Simulation summary

With r²SCAN+rVV10, we obtain for the reaction O-H* + TiCl4 → O-TiCl3* + HCl (first ligand exchange) on amorphous Al2O3 with an areal OH density of 7.2 groups/nm² (1.11 nm² supercell) (remark: one patch of a glass that a learned potential made; other bonds change too) a zero-point correction to the activation barrier (from the adsorbed state) of -0.11 eV, a zero-point correction to the transition-state energy (relative to the separated reactants) of -0.05 eV and a zero-point correction to the reaction energy (from the separated reactants to the separated products) of -0.10 eV.
Calculations on the etch step (*N)(*O)2SiF + HCl(g) → (*N)(*O)SiClF + *OH (HCl breaking the Si-O back bond) on a-Si2N2O with coverages of 1.7 nm⁻² for NH2, 3.4 nm⁻² for OH and 3.4 nm⁻² for NH (at the reacting Si, whose initial neighbours F, O, O and N sit at 1.59, 1.62, 1.62 and 1.70 Å, with cleavage of the 1.62 Å bond, lateral cell area 1.18 nm²) with r²SCAN+rVV10 (remark: a proton is already shared or passed in the adsorbed state; one patch of a glass that a learned potential made; one site of one small amorphous model; the surface is metastable, as it has a lower form) yield a zero-point correction to the activation barrier (from the adsorbed state) of -0.06 eV and a zero-point correction to the adsorption energy before reaction of 0.14 eV.
With r²SCAN+rVV10, we obtain for the reaction Ga(CH3)3(g) + NH2* → NH(Ga(CH3)2)* + CH4(g) (exchange with a surface group; the two bonds swap partners) at a surface Al atom on otherwise clean AlN(10-10) surface (adjacent N-H group, surface supercell of 1.23 nm²) (remark: other bonds change too; the reference surface relaxed to a lower form; the surface rearranged as it relaxed) a zero-point correction to the activation barrier (from an intermediate) of -0.14 eV, a zero-point correction to the transition-state energy (relative to the separated reactants) of -0.09 eV and a zero-point correction to the reaction energy (from the separated reactants to the separated products) of -0.04 eV.
With r²SCAN+rVV10, we obtain for the reaction O-H* + Ni(EtCp)2 → O-Ni(EtCp)* + EtCpH (first ligand exchange) on α-cristobalite SiO2(101) with 4.9 single silanols per nm² (1.63 nm² cell) a zero-point correction to the activation barrier (from the adsorbed state) of -0.12 eV, a zero-point correction to the transition-state energy (relative to the separated reactants) of -0.12 eV, a zero-point correction to the adsorption energy before reaction of 0.00 eV and a zero-point correction to the reaction energy (from the separated reactants to the separated products) of -0.01 eV.